r2SCAN meta-GGA predicts that Cd5AgIn2 [I4/mmm] (remark: doubtful: the cell and its end members may not have kept one structure) has an energy of mixing from Ag3In and Cd3In in the Pm-3m structure of 10.45 meV/atom.